Simulation summary

formula	space group	method	result
Ni3Ti2	Cmcm	r²SCAN-L	N(E) within ~0.4 eV of EF 0.780 states/eV per atom
Al2ZnCu4Mn	P4/mmm	vdW-DF-cx	N(E) within ~0.4 eV of EF 0.380 states/eV per atom; near-EF spin polarization -19.20 %; largest single-site spin moment (m_max) 3.045 μB